Calculated properties

We ran DD-PBE0 on HSE06 geometries on Ta on the Hf site paired with Si on the Hf site (TaHf–SiHf) in ordered Hf0.5Zr0.5O2 (Pc) (polar orthorhombic phase, Hf and Zr in alternate (001) planes, charge 0, spin 1/2, about C1 symmetry, nucleus: Zr with 7 O at 2.06 to 2.26 Å, 3.35 Å from the atom with the most spin) (remark: hardly checked against measurements for such a metal; this charge is never the stable one; the isotropic part is numerically unsure by about 3 MHz; the isotropic part lacks core polarization) and found that its isotropic component of the ⁹¹Zr hyperfine tensor is -7.82 MHz.